| Compound | Space group | Functional | Result |
|---|---|---|---|
| triclinic C19H30I2N5Rh | No. 1 | r²SCAN+rVV10 | nearest-neighbour H–C distance 1.08 Å; nearest-neighbour N–C distance 1.15 Å; nearest-neighbour Rh–C distance 1.97 Å; nearest-neighbour Rh–I distance 2.80 Å |
| monoclinic CaHgF5 | No. 15 | r2SCAN | nearest-neighbour Hg–F distance 2.03 Å; nearest-neighbour Ca–F distance 2.24 Å |